Formula; Symmetry; Case; Functional; Remark; Result
alphaII-vanadium oxyphosphate; -; Nb incorporated on the vanadium sublattice (Nb(V)); r²SCAN+rVV10 with HSE06 band edges; -; "unpaired electron number in the q = +3 state 1; unpaired electron number in the q = +2 state 0.00; unpaired electron number in the q = 0 state 0.00"
CdZn3Se4; Amm2, orthorhombic; N incorporated on the Se sublattice (N(Se)), 2b position, fractional coordinates 0.5, 0, 0.86; r²SCAN+rVV10 with HSE06 band edges; further charges may be stable; "unpaired electron number in the q = 0 state 1; unpaired electron number in the q = -1 state 0.00"
Sb1.533Bi0.467Te3; R-3m, rhombohedral; disordered solid solution; r²SCAN+rVV10; -; formation energy per atom -0.17 eV/atom
tetragonal rutile stannic oxide; -; Ga-Ga pair (Ga(Sn)–Ga(Sn)); HSE06; the host may rearrange around Ga_Sn–Ga_Sn(+1); "(+/0) charge transition level above the VBM 0.30 eV; (+/0) charge transition level below the CBM 2.54 eV"